| Compound | System | Method | Remark | Result |
|---|---|---|---|---|
| wurtzite Al0.67Sc0.33N co-doped with Ca (2.08% of cation sites) and Si (2.08% of cation sites) | zero stress, one Al30Sc16SiCaN48 special quasirandom structure (SQS) | HSE06 | the same calculation in r2SCAN+rVV10 missed its lab check | in-plane optical dielectric constant (perpendicular to c) 4.75; electronic contribution-only relative permittivity ε∞,33, 3 ∥ c 4.97 |
| a-InGaZnO4 (low density, 5.53 g/cc) | O atom (bonded to 1 In, 1 Ga and 1 Zn; 3.09 Å from the defect) at interstitial H (charge +1; as a hydroxyl; nearest metals Ga at 2.3 Å, Zn at 2.6 Å, Zn at 2.9 Å, Zn at 3.6 Å and Zn at 3.6 Å) | HSE06 on r²SCAN geometries | such values missed their lab check; a learned potential made the glass; includes a lasting rearrangement of the glass | ¹⁷O NMR quadrupolar coupling parameter C_Q 4.88 MHz |
| the gas-phase dissociative electron attachment e⁻ + AlCl(NCO) → AlCl + NCO⁻ | - | PBE0-D3(BJ)//ωB97X-D3(BJ) | not checked against measurements | thermochemical threshold Eth(0 K) -0.16 eV |
| amorphous mixed oxide of indium, gallium and zinc in the atomic proportions 3:1:2 | Zn atom (bonded to 4 O and 1 H; to 4 O without the defect; 1.82 Å from the defect) at interstitial H (charge -1; as H on metal; nearest metals In at 1.8 Å, Zn at 1.8 Å, In at 2.8 Å, Zn at 2.8 Å and Zn at 3.0 Å) | r²SCAN | such values missed their lab check; a learned potential made the glass; usually not the lowest form at this charge; includes a lasting rearrangement of the glass | nuclear quadrupole coupling constant C_Q of ⁶⁷Zn -23.8 MHz; quadrupole asymmetry parameter η 0.77 |